A P atom (in C4H10O3P; bonded to 3 O and C) of reacted BuPO3H2 (split into C4H10O3P (on Hf) and H (on O)) on non-crystalline HfO<sub>2</sub> carrying 6.7 OH per nm² of surface (areal coverage of 0.42 per square nanometer) was studied in r2SCAN+rVV10 (remark: one small patch, and a learned potential made the glass; other products may be lower), where its minimum P–O bond length equals 1.52 angstrom, its d<sub>max</sub>(P–O) equals 1.56 angstrom, its P–C bond length equals 1.79 angstrom and its height relative to the topmost heavy atom of the surface before adsorption equals 0.1 angstrom.